## Zn2Cd2S3Se (P3m1), +1.5% uniaxial strain along [0001]
GGA-PBEsol results
average lateral strain: -0.476 %

## ordered Sc0.75In0.25N (R-3m), +0.8% uniaxial strain along [0001]
GGA-PBEsol results
average lateral strain: -0.152 %

## PtMn3O (P-4m2), +1.6% uniaxial strain along [110]
r²SCAN results
average lateral strain: -0.450 %

## HfTiCN (R-3m), +2% uniaxial strain along [11-20]
GGA-PBEsol results
average lateral strain: -0.423 %

## VAlC2 (P3m1), +2% uniaxial strain along [0001]
GGA-PBEsol results
average lateral strain: -0.426 %

## ordered W0.5Mo0.5S2 (P-6m2), +1% uniaxial strain along [11-20]
PBE+D3(BJ) results
average lateral strain: -0.176 %

## Co9WTa2 (R3m), +1.5% uniaxial strain along [0001]
GGA-PBEsol results
average lateral strain: -0.338 %

## Sn2TiS2Se4 (P3m1), -1% uniaxial strain along [11-20]
PBE+D3(BJ) results
average lateral strain: 0.260 %

## LuF3 (P-3c1), +1.2% uniaxial strain along [0001]
GGA-PBEsol results
average lateral strain: -0.329 %

## GaZn2CuS4 (I-42m), +1.5% uniaxial strain along [001]
GGA-PBEsol results
average lateral strain: -0.561 %

## InAlN2 (P3m1), +0.5% uniaxial strain along [0001]
GGA-PBE results
average lateral strain: -0.128 %

## Al2Hf3Ca3C2 (P-4m2), -0.5% uniaxial strain along [110]
GGA-PBE results
average lateral strain: 0.097 %

## 2H-Si0.5Ge0.5, +1% uniaxial strain along [1-100]
GGA-PBE results
average lateral strain: -0.163 %

## ordered HgS0.5Te0.5 (P3m1), -1% uniaxial strain along [0001]
GGA-PBEsol results
average lateral strain: 0.331 %

## SnCdP2 (R3m), +0.75% uniaxial strain along [0001]
GGA-PBEsol results
average lateral strain: -0.170 %

## PbSrTi2O6 (P4mm), -1.5% uniaxial strain along [110]
GGA-PBEsol results
average lateral strain: 0.547 %

## V3Ag2S6Te (P-62m), +1.2% uniaxial strain along [1-100]
r²SCAN results
average lateral strain: -0.237 %

## GaPb2SbO6 (P4/mmm), +0.75% uniaxial strain along [110]
GGA-PBEsol results
average lateral strain: -0.201 %

## Zn3LuPAs2 (P-6m2), -0.5% uniaxial strain along [0001]
DFT-LDA results
average lateral strain: 0.052 %

## Ti8C5 (R-3m), -1.5% uniaxial strain along [0001]
GGA-PBE results
average lateral strain: 0.283 %

## ordered Sn0.5Ge0.5O (P4/nmm), +2% uniaxial strain along [110]
rev-vdW-DF2 results
average lateral strain: -0.275 %

## Sn3CuHf5 (P6_3/mcm), +1.2% uniaxial strain along [0001]
GGA-PBEsol results
average lateral strain: -0.230 %

## WTa4N5 (P-6m2), +2% uniaxial strain along [0001]
r²SCAN results
average lateral strain: -0.448 %

## MoZrC2 (R-3m), -1.2% uniaxial strain along [0001]
GGA-PBE results
average lateral strain: 0.301 %

## Cu2CdSnO4 (P-3m1), -2% uniaxial strain along [1-100]
GGA-PBEsol results
average lateral strain: 0.561 %

## ThSi (P6_3/mmc), -1.5% uniaxial strain along [0001]
GGA-PBEsol results
average lateral strain: 0.234 %

## Bi2SnSr (I4/mmm), -0.8% uniaxial strain along [110]
GGA-PBEsol results
average lateral strain: 0.268 %

## WTaSe4 (P-6m2), +0.75% uniaxial strain along [11-20]
PBE+D3(BJ) results
average lateral strain: -0.192 %

## SnHgN2 (R3m), +1.2% uniaxial strain along [11-20]
GGA-PBEsol results
average lateral strain: -0.480 %

## β-Si3N4, +1.2% uniaxial strain along [1-100]
GGA-PBE results
average lateral strain: -0.325 %

## AlInCu2O4 (P-3m1), -1% uniaxial strain along [0001]
GGA-PBE results
average lateral strain: 0.379 %

## Ca2ZnN2 (I4/mmm), +2.4% uniaxial strain along [110]
GGA-PBE results
average lateral strain: -0.421 %